Simulation summary

Calculations on a Pd substitutional on Hf in monoclinic hafnium dioxide [P2_1/c] (μ_tot(q = -1) = 1 μB, μ_tot(q = -2) = 0 μB, q = -1 in a metastable atomic configuration) with HSE06 (remark: such values missed their lab check) yield a full width at half maximum of the emission band at 0 K for electron capture at charge -1 of 0.54 eV.